Calculated properties

| crystal | space group | theory | volume [Å³/atom] |
|---|---|---|---|
| orthorhombic Fe2W4O11Te2 | Cmmm, orthorhombic | r²SCAN | 16.1 |